Calculated properties

[RPBE//rev-vdW-DF2] CHCH(CH)O on Ir(211) (remark: the same calculation in rev-vdW-DF2 missed its lab check): E_form (ref. CH₄(g), H₂O(g), H₂(g)) = 4.47 eV
[transition-state theory on HSE06-D3(BJ)//r2SCAN+rVV10] 2×1-reconstructed Si(001), otherwise H-terminated, reaction SiH2* → Si* + H2(g) (elimination from an adsorbed fragment; the group's H leaves with one of its own H atoms) bridging neighbouring atoms of two dimers in one row (Si and Si), 2.36 nm² supercell (remark: not checked against measurements): log10 of the rate constant in s⁻¹ at 400 °C = -0.8, log10 of the rate constant in s⁻¹ at 600 °C = 2.5, log10 of the rate constant in s⁻¹ at 800 °C = 4.6, log10 of the rate constant in s⁻¹ at 1000 °C = 6.1
[optB86b-vdW on r2SCAN geometries] Mo2N in I41/amd, neutral Mo vacancy, rich limits set by the pure elements or spontaneous vacancies, ignoring other compounds (remark: not checked against measurements; the host's order may not be its lowest; the perfect host can distort, which makes this less sure): Mo-rich formation energy = 0.37 eV, N-rich formation energy = 0.11 eV
[PBE0-D3(BJ) on r2SCAN+rVV10 geometries] hydrogenated amorphous silicon carbon nitride (SiCN:H) with 21 at.% H (model composition Si₄₆N₃₂C₂₆H₂₈), reaction Si-H + NH3 → Si-NH2 + H2 of one molecule with one Si-H bond, at one 1.49 Å Si–H bond selected for a low transition-state energy, attacked Si coordinated by 1 H and 3 C, leaving H by 1 Si (remark: the glass is a bond-switching model; this glass's gap and easiest reactions may be those of defects; the highest of 2 saddles): calculated zone-centre energy gap of the cell at the reaction's saddle point = 4.30 eV
[r2SCAN+rVV10] perovskite SrTiO3 with 1 La for Sr and 1 N for O in 8 formula units, lowest arrangement found, stress-free, space group P1 (remark: not checked against measurements): oxygen character of the valence-band-edge states = 0.55, nitrogen character of the valence-band-edge states = 0.34, titanium character of the valence-band-edge states = 0.07, Ti-projected weight of the conduction band edge = 0.93
[PBEsol + Boltzmann transport with a constant mean free path] Ni₁₂K₂As₇ in No. 174, relaxed using the r2SCAN functional (remark: not checked against measurements): orbital MR (B ⊥ I, Bλ = 100 T nm, three-axis average) = 2.6 %, orbital MR (B ⊥ I, Bλ = 1000 T nm, three-axis average) = 77 %, orbital Δρ∥/ρ0 averaged over three axes at Bℓ = 100 T·nm = 1.3 %, orbital Δρ∥/ρ0 averaged over three axes at Bℓ = 1000 T·nm = 26 %
[rev-vdW-DF2//r2SCAN+rVV10] β-Si3N4(0001) with 6.0 NH2 and 6.0 NH per nm², reaction N-H* + SiMe(NMe2)3 → N-SiMe(NMe2)2* + HNMe2 (first ligand exchange), 1.50 nm² cell (remark: not checked against measurements): adsorption energy of the reactant before it reacts (negative values mean binding) = -0.55 eV, net reaction energy including product desorption, from separated reactants to separated products = -0.29 eV, product-complex energy relative to the separated reactants (products adsorbed, not yet desorbed) = -0.60 eV, desorption energy of the volatile product = 0.32 eV
[r2SCAN ΔSCF on r2SCAN+rVV10 geometries] Mo(110), with half a layer of O in threefold hollows (2×1), C atom (bonded to 2 H, C and S) of intact adsorbed BuSH, coverage 0.89 per nm² (remark: its lab check passed, but had no case like this; at best metastable, as a reacted form is lower): binding energy of the C 1s photoemission line (zero at the Fermi level, calibrated using one measured line) = 285.28 eV
[DD-PBE0 on HSE06 geometries] zincite (ZnO), Cu substituting for Zn (Cu_{Zn}), charge +1, spin 1, about C1 symmetry, nucleus: Zn with 4 O at 1.95 to 2.04 Å, 3.21 Å from the atom with the most spin, mean of 3 alike: zinc-67 nuclear quadrupole coupling constant (NQCC) = 11.4 MHz, net unpaired spin inside the atomic Voronoi polyhedron = 0.003 electrons
[HSE06-D3//r2SCAN+rVV10] BuOH adsorbed on bare monoclinic WO3(001), non-dissociative adsorption, θ = 0.92 nm⁻²: adsorption energy E_ads (negative = exothermic) = -1.34 eV
[B2GP-PLYP-D3(BJ)//ωB97X-D3(BJ)] gaseous RuCl2Br, name: bromodichlororuthenium (remark: not checked against measurements; a ground state's spin is unsure): AIE = 9.13 eV
[r2SCAN + T-matrix and Boltzmann transport] beta-Ga₂O₃ in No. 12, Au substituting for Ga (Au_{Ga}), octahedral Ga site, +2 charge state, free-carrier scattering neglected, defect concentration 1×10²⁰ cm⁻³ (remark: this method missed its lab check on dopants that give free carriers; the defect's scattering is probably a little low; the longest shear waves are probably too slow): mean phonon-defect scattering rate at 1 THz (force-constant perturbation only) = 0.26 ns⁻¹
[ωB97M-V//r2SCAN+rVV10] hydroxylated monoclinic ZrO₂ (1̄11) surface with a bridging OH density of 4.5 nm⁻², HfCl4 adsorbed on a full inhibitor layer of butanal (bound by butanal + H* → C4H9O*; 3.0 per nm²), less one molecule per cell,, surface cell area 1.33 nm² (remark: not checked against measurements; includes a rearrangement of the surface): molecular adsorption energy, E(surface + molecule) − E(surface) − E(molecule) = -3.28 eV
[RPBE ΔSCF on r2SCAN+rVV10 geometries] pristine copper (111) substrate, Cl atom (in Cl3MoO; bonded to Mo, and to 2 Cu of the surface) of the adsorbed product of the step MoOCl4 → MoOCl3* + Cl*, adsorbate coverage of 1.14 per nm² (remark: its lab check passed, but had no case like this; may be in another magnetic state; the product may have lower forms): binding energy of the Cl 2p3/2 photoemission line (zero at the Fermi level, calibrated using one measured line) = 198.48 eV
[ωB97M-V//ωB97X-D3(BJ)] gas-phase formation of NbClI₄ and HI from NbI₅ and HCl by protonolysis: Eckart tunnelling correction κ for the highest-energy TS at 100 °C = 1.3, Eckart tunnelling correction κ for the highest-energy TS at 200 °C = 1.2, Eckart tunnelling correction κ for the highest-energy TS at 300 °C = 1.1, Eckart tunnelling correction κ for the highest-energy TS at 400 °C = 1.1
[B2GP-PLYP-D3(BJ)//ωB97X-D3(BJ)] HfF₃(C₂H₄)⁻ formation by electron attachment to gas-phase HfF₄(C₂H₄) with loss of a neutral fluorine atom (remark: not checked against measurements): thermodynamic threshold (T = 0 K) = 4.28 eV
[r2SCAN meta-GGA] GaInZnO₄ in No. 160, vanadium substituting for Zn: Bader charge of the V atom in charge state +3 = 2.30 e, Bader charge of the V atom in charge state +2 = 2.14 e, Bader charge of the V atom in charge state +1 = 1.89 e
[r2SCAN-D4//ωB97X-D3(BJ)] the gas-phase dissociative ionization e⁻ + HfCl4(OH2) → HfCl4⁺ + H2O + 2 e⁻ (remark: not checked against measurements): thermodynamic threshold (T = 0 K) = 11.82 eV
[HSE06 hybrid DFT] an O dangling bond (backed by one Si) near the interface of SiO2 on the polar faces of 4H-SiC, 3.3 Å into the amorphous SiO2 from interface 1, the Si face, (0001), of 4H-SiC against SiO2, total charge 0, reaction: O-H + H′2 → O-H′ + HH′ (remark: one path at one site in one model; this method missed its lab check): energy barrier from the initial state to the transition state = 3.13 eV, back-reaction barrier, Eb,rev = 3.19 eV, energy difference between final and initial states, E_f − Ei = -0.06 eV
[DFT-LDA] wurtzite Zn₀.₆₇Mg₀.₃₃O doped with Y (4.17% of cation sites), charge-compensated by cation vacancies (2.08% of cation sites), zero pressure, single Zn₂₉Mg₁₆Y₂O₄₈ SQS realization, uniform (no nucleation or domain walls) switching through the layered hexagonal structure (remark: the same calculation in r2SCAN+rVV10 missed its lab check; real films switch at far lower fields): theoretical intrinsic coercivity from the steepest slope of the polarization-reversal path, forward = 8.8 MV/cm, intrinsic coercive field from the maximum slope of the switching path, backward = 7.6 MV/cm
[DFT (PBEsol)] AlPt in No. 198, off-center Cl on the Pt site (remark: not checked against measurements): defect formation energy relative to the lowest-energy Cl site at the Pt-rich limit where a native defect becomes spontaneous = 1.03 eV, defect formation energy relative to the lowest-energy Cl site at the Al-rich limit where a native defect becomes spontaneous = 0.00 eV, relative formation energy of Cl (most stable site = 0) at chemical potentials midway between the two limits = 0.00 eV
[LC-ωPBE-D3(BJ)/SMD//B3LYP-D4 with no outer waters] the aqueous equilibrium [VO2(OH)2]⁻ + H2O2 ⇌ [VO(O2)(OH)2]⁻ + H2O, ligand, in any protonation state: peroxide (remark: not checked against measurements, and ωB97M-V/SMD's mean absolute error on binding constants is 8.1 log units): decimal logarithm of the equilibrium constant K at 25 °C = 4.2
[optB88-vdW//rev-vdW-DF2] formation of HCOO* and H* from HCOOH* on the Ru(0001) slab with EtCp preadsorbed at a surface density of 1.3 nm⁻², supercell area of 1.59 nm² (remark: the same calculation in rev-vdW-DF2 missed its lab check on clean surfaces' barriers; the clean surface's cell may differ in width): ΔETS relative to the clean surface (gas-phase reference for both) = -0.10 eV
[r2SCAN+rVV10] (0001) face of 4H-SiC with a single hydrogen atom on every outermost silicon, reaction Si-H* + Hf(NMe2)4 → Si-NMe2* + HfH(NMe2)3 (Hf(NMe2)4 = tetrakis(dimethylamido)hafnium), surface cell area 0.98 nm² (remark: on the hexagonally stacked one of this polytype's two terraces): dTS(Si–N) of the bond formed in the reaction = 2.22 Å, dTS(Hf–H) of the bond formed in the reaction = 2.31 Å, dTS(Si–H) of the bond cleaved in the reaction = 1.62 Å, TS imaginary frequency (lower bound) = 57 1/cm
[PBEsol on rescaled r2SCAN geometries] Nb in No. 229, isolated [111] wire in vacuum, 0.99 nm in diameter,, temperature 300 K, axial current flow, 12 atoms in the 1D unit cell (remark: not checked against measurements; the relaxation wasn't fully converged; functionals differ widely on its moments): ballistic Landauer conductance = 13.2 G₀, ballistic Landauer conductance per cross-sectional area G/A = 1.37 ×10¹⁵ S/m², ballistic conductance per area normalized to the bulk value = 0.712, conductivity normalised by its bulk value at the same constant τ = 0.422
[r2SCAN meta-GGA] W in No. 229, Fe_W at the unstable stacking fault along the 1/2[11̄1] slip path on (110) (remark: not checked against measurements): ΔE_seg (site adjacent to the fault plane, nearest position, negative = segregation favored) = -0.501 eV, change in fault energy per 1% of sites, estimated for a dilute random solid solution = -25.5 mJ/m²
[HSE06-D3//r2SCAN+rVV10] SiMe3(OMe) adsorbed on amorphous Al2O3 with 7.2 OH per nm², non-dissociative adsorption, θ = 0.90 nm⁻² (remark: not checked against measurements; one small patch, and a learned potential made the glass; the surface is metastable, as it has a lower form): adsorption energy E_ads (negative = exothermic) = -1.17 eV
[r2SCAN meta-GGA] P at the Ru(0001)/TiN(111) coincidence interface with Ti-terminated TiN, A = 1.01 nm² per solute, coincidence lattice of 16:13 surface meshes, azimuthal rotation 13.9°, TiN strained by 0.3% and 0.3% (remark: this method missed its lab check; an idealized interface, with no sites tried inside the TiN; the conductor would break within itself first): Rice-Wang strengthening energy per solute atom (positive = strengthening, negative = embrittling), solute remaining on the Ru surface = -1.25 eV, change in the Griffith work of interfacial separation due to the solute (solute on the Ru fracture surface) = -0.20 J m-2
[HSE06-D3(BJ) on r2SCAN+rVV10 geometries] one Ne atom on free-standing monolayer 1T-HfS2 with one S vacancy in the upper face, in its physisorption well on the way out below: calculated band gap at Γ for a periodic sheet of 47 atoms = 0.36 eV
[transition-state theory on HSE06-D3(BJ)//r2SCAN+rVV10] OH-covered Cu₂O(100) (5.6 bridging OH per nm²), a model for native Cu oxide, reaction [C2H5O]* + Hf(NMe2)4 → NMe2* + [C2H5O]Hf(NMe2)3 (Hf(NMe2)4 = tetrakis(dimethylamido)hafnium) at a full inhibitor layer of ethanol (bound by EtOH + OH* → C2H5O* + H2O; 5.6 per nm²), less one molecule per cell,, at a gas pressure of 10 Pa, in a 1.43 nm² simulation cell (remark: not checked against measurements; from a constrained structure, not a true saddle; with estimated vibrations): log10(k/s⁻¹) from the adsorbed state at 250 °C = -19.0
[r2SCAN-D4//ωB97X-D3(BJ)] unimolecular gas-phase decomposition of RuF(CO)₂ to RuF(CO) + CO (remark: not checked against measurements): BDE at 0 K = 2.64 eV
[(RPA+rSE)@PBEsol//r2SCAN+rVV10] H-covered InP(110) at a coverage of 1.4 H atoms/nm², starting from the clean surface, reaction 1/2 H2(g) → H(surface), 1.47 nm² supercell (remark: r2SCAN+rVV10 missed its lab check on metals): coverage-averaged reaction energy, 0 → this coverage = -0.07 eV